Simulation summary

compound & space group & case & method & remark & result & measured \\
\hline
defect chalcopyrite CdAl2Te4 & I-4 & - & rSCAN & - & hole mass (harmonic mean over directions) 0.309 m_e & - \\
KAuMnS2 & I-4m2 & - & DFT (PBE) & not the ground state; doubtful: the gap is so narrow that the bands may be inverted & hole mass (harmonic mean over directions) 1.681 m_e & - \\
VReS4 & - & freestanding sheet & BLYP & - & hole mass (harmonic mean over directions) 2.936 m_e & - \\
AlGa$_{3}$N$_{4}$ & P3m1, #156 & - & DFT (PBE) & - & hole mass (harmonic mean over directions) 0.549 m_e & - \\
Zn$_{2}$HfSnO$_{6}$ & R3, #146 & +3% shear strain between [0001] and [11-20] & DFT (PBE) & - & hole mass (harmonic mean over directions) 2.163 m_e; energy relative to the unstrained cell 2.372 meV/atom; shear stress 2.134 GPa & - \\
BaSrMg$_{4}$As$_{4}$ & P-3m1, #164 & - & GLLB-SC & - & hole mass (harmonic mean over directions) 0.332 m_e & - \\
ScZnAlO$_{4}$ & R3m, #160 & -1.2% biaxial strain in the (0001) plane & PW91 & doubtful & hole mass (harmonic mean over directions) 1.937 m_e & - \\
HfTi$_{3}$O$_{8}$ & Cm, #8 & +2% biaxial strain in the (100) plane, other dimensions held & GFN1-xTB (tight binding) & doubtful & hole mass (harmonic mean over directions) 5.281 m_e & - \\
Li4Cl3Br & C2/m & +2.4% biaxial strain in the (010) plane & DFT (PBE) & doubtful & hole mass (harmonic mean over directions) 0.993 m_e & - \\
Li4ScNbN4 & P2/m & -3% uniaxial strain along [100], other dimensions held & DFT (PBE) & - & hole mass (harmonic mean over directions) 0.466 m_e & - \\
KScZr2O6 & Pmm2 & - & vdW-DF2 & doubtful & hole mass (harmonic mean over directions) 2.173 m_e & - \\
PbHg$_{4}$S$_{5}$ & Imm2, #44 & - & DFT (LDA) & - & hole mass (harmonic mean over directions) 2.256 m_e & - \\
La$_{4}$N$_{2}$Te$_{3}$ & Pnnm, #58 & - & vdW-DF-cx & - & hole mass (harmonic mean over directions) 0.694 m_e & - \\
La$_{5}$ScO$_{9}$ & P3m1, #156 & - & DFT (PBE) & doubtful & hole mass (harmonic mean over directions) 5.896 m_e & - \\
elemental sulfur & P3$_{1}$21, #152 & - & DFT (LDA) & doubtful: it relaxed to a cell whose proportions differ from the given one's by over 8% & hole mass (harmonic mean over directions) 0.547 m_e; shear modulus (Hill average) 13.73 GPa; Young's modulus (Hill average) 34.94 GPa; elastic constant C11 24.17 GPa; elastic constant C12 10.16 GPa & S (Fddd): Young's modulus = 19.5 GPa; S (amorphous, glassy): shear modulus = 2.1 GPa (273 K) \\
barium lead oxide & Imma, #74 & +0.5% uniaxial strain along [100] & DFT (PBEsol) & doubtful: the gap is so narrow that the bands may be inverted & hole mass (harmonic mean over directions) 1.622 m_e & - \\
Cs4BiTaCl12 & R-3m & +1% biaxial strain in the (0001) plane, other dimensions held & DFT (PBE) & - & hole mass (harmonic mean over directions) 3.545 m_e; energy relative to the unstrained cell 0.297 meV/atom; mean in-plane stress, positive in tension 0.123 GPa & - \\
HfTiS$_{4}$ & Pc, #7 & - & PW91 & - & hole mass (harmonic mean over directions) 0.405 m_e & - \\
Y$_{6}$TaNbO$_{14}$ & C2/m, #12 & +0.75% biaxial strain in the (010) plane & DFT (PBE) & - & hole mass (harmonic mean over directions) 1.740 m_e; energy relative to the unstrained cell 1.324 meV/atom; mean in-plane stress, positive in tension 2.307 GPa & - \\
Al$_{4}$Sb$_{3}$Bi & P-4m2, #115 & - & DFT (PBE) & - & hole mass (harmonic mean over directions) 0.115 m_e; shear modulus (Hill average) 27.27 GPa; Young's modulus (Hill average) 68.51 GPa; elastic constant C11 88.35 GPa; elastic constant C12 18.51 GPa & - \\
anti-Ruddlesden-Popper Ca$_{4}$Sb$_{2}$O & I4/mmm, #139 & +1.6% biaxial strain in the (001) plane, other dimensions held & GLLB-SC & - & hole mass (harmonic mean over directions) 0.397 m_e & - \\
HfZr$_{3}$O$_{8}$ & Amm2, #38 & +0.75% uniaxial strain along [010] & DFT (PBE) & doubtful & hole mass (harmonic mean over directions) 1.546 m_e & - \\
Pb$_{2}$HfSnO$_{6}$ & P4/mmm, #123 & - & DFT (PBEsol) & doubtful & hole mass (harmonic mean over directions) 1.642 m_e & - \\
ditantalum pentoxide & Cmmm, #65 & -0.5% biaxial strain in the (001) plane & mBJ & doubtful & hole mass (harmonic mean over directions) 2.748 m_e & - \\